DFT results

HSE06 ΔSCF on r2SCAN+rVV10 geometries gives a surface Zr atom (bonded to 6 O, and to F of the adsorbate; 1.3 Å below the adsorbate-free surface's top heavy atom; one of 2 alike) beside intact adsorbed BF3 on pristine (-111) facet of m-ZrO₂ (at a coverage of 0.75/nm²) (remark: its lab check passed, but had no case like this; its calibration, in a metal, may not carry over; less sure for a transition metal in a compound) a core-level Zr 3d5/2 binding energy (from the vacuum level of the adsorbate-free surface, calibrated to one measured line) of 186.99 eV.